Computed values

According to optB88-vdW, ordered SnTe₀.₅Se₀.₅ [P4/mmm] has a calculated band gap of 0.0 eV. At the AM05 level, CuPt-ordered GaAs₀.₅Sb₀.₅ [R3m] shows a calculated band gap of 0.0 eV. Experimentally, GaAs0.5Sb0.5 (alloy, F-43m) has a band gap of 0.81 eV.